Simulation summary

* HfTi₂N (Cmmm), (110)-oriented surface, a half-occupied layer of Hf termination above Ti: DFT-r2SCAN tensile surface stress averaged over directions 1.5 N/m
* YPS₄ (yttrium thiophosphate) (I4₁/acd), Zr(Y) center, Wyckoff site 8a, x = 0, y = 0.25, z = 0.38: r2SCAN with HSE06 band edges zero phonon line (hole capture at charge 0) 2.26 eV, relaxation energy (hole capture at charge 0) 0.54 eV, mean phonon energy (hole capture at charge 0) 23 meV, lower bound on the Huang Rhys factor (hole capture at charge 0) 23.6, classical barrier to nonradiative capture (hole capture at charge 0) 1.35 eV, emission peak if radiative (hole capture at charge 0) 1.72 eV
* rhombohedral dysprosium oxyfluoride, Dyᵢ center: DFT-HSE06 (remark: 4f levels left out) transition level above valence band (+3/+2) 4.20 eV, transition level below conduction band (+3/+2) 2.46 eV, transition level above valence band (+2/+1) 4.62 eV, transition level below conduction band (+2/+1) 2.04 eV, transition level above valence band (+1/0) 5.57 eV, transition level below conduction band (+1/0) 1.09 eV
* BaTiO₃ (barium titanate) (Amm2), (100)-oriented surface, BaO termination above TiO₂, from the bulk band edges: DFT-HSE06 electron affinity 0.0 eV [expt.: BaTiO3 (phase not stated): electron affinity 3.82 eV (conduction band minimum relative to vacuum)]
* FeSbO₄ (iron antimonate) (Cmmm), (111)-oriented surface, 2 O termination above FeSb: r2SCAN+U surface energy 1.6 J/m²
* sapphire (alumina), Ca(Al)–V(O) pair: PBE0 (remark: at or just beyond a band edge in HSE06) transition level above valence band (-1/-2) 8.52 eV, transition level below conduction band (-1/-2) 0.34 eV
* RuPSe (P2₁/c), V(Se) center: r2SCAN with HSE06 band edges zero phonon line (hole capture at charge 0) 0.47 eV, relaxation energy (hole capture at charge 0) 0.17 eV, mean phonon energy (hole capture at charge 0) 27 meV, lower bound on the Huang Rhys factor (hole capture at charge 0) 6.4, classical barrier to nonradiative capture (hole capture at charge 0) 0.13 eV, emission peak if radiative (hole capture at charge 0) 0.29 eV
* HfSSe (P-3m1), random alloy: r2SCAN+rVV10 mean nearest neighbour distances (Hf–S) 2.54 Å, mean nearest neighbour distances (Hf–Se) 2.67 Å